formula; symmetry; system; functional; remark; heat of formation [eV atom⁻¹]
Y3IrZn2; No. 123; -; MS-B86bl; -; -0.51
CuRhSnSe4; Imma; -; DFT (r2SCAN); -; -0.48
BaYLiSe3; No. 11; -; AM05; doubtful: it includes the strain energy of another functional's geometry; -1.81
Au2ZnGa3; No. 224; -; r2SCAN+SOC; -; -0.24
Zr3Pd4Sb4; No. 121; -; DFT (r2SCAN); -; -0.84
Mn2SbN; No. 187; -; SevenNet-0 (machine-learned potential); not the ground state; 0.12
RbCoGaF6; No. 163; -; DFT (r2SCAN); -; -2.70
As5P3; No. 1; P1 configuration, 58% heteroatomic pairs; MS2; doubtful: it includes the strain energy of another functional's geometry; 0.04
Ni5Au2Sn; No. 139; -; hybrid DFT (HSE06); -; 0.02
SiGe11; No. 21; -; optB88-vdW; doubtful: it includes the strain energy of another functional's geometry; 0.02
Y6As2SbBi3; C2/m; -; PET-MAD-S 1.6 (machine-learned potential); -; -1.39
Ru5Al6; No. 71; -; PET-OMat-S (machine-learned potential); -; -0.57
BeCo2Si; P4/mmm; -; DFT (PBEsol); -; -0.59
Au7Ni; No. 139; -; DFT (r2SCAN); -; 0.05
Nb5Se4; No. 87; -; TM; doubtful: it includes the strain energy of another functional's geometry; -0.79
Cr2TaHfC4; No. 10; -; DFT (r2SCAN); not the ground state; -0.42